Computed values

Crystal	Case	Theory	Remark	Result
Cl-terminated Ge(100)-(2×1) (one Cl on each dimer atom) after adsorption of 12.5 O per nm²	reaction 1/2 O2(g) → O(surface), 1.28 nm^2 surface supercell	rev-vdW-DF2//r2SCAN+rVV10	r2SCAN+rVV10 missed its lab check on metals; a rebuilt layer, which a real surface needn't reach	mean reaction energy (from zero up to this coverage) -2.39 eV; mean reaction energy (from 6.2 per nm² up to this coverage) -2.38 eV
GaN(0001), with NH2 on three in four of the top Ga atoms and NH3 on the rest, after adsorbing 1.9 HCl per nm²	reaction HCl(g) → HCl(surface, split or whole), 1.05 nm² cell	r2SCAN+rVV10	not checked against measurements; a rebuilt layer, which a real surface needn't reach; the polar slab has an unscreened field	mean reaction energy (from zero up to this coverage) -1.59 eV; mean reaction energy (from 1.0 per nm² up to this coverage) -1.70 eV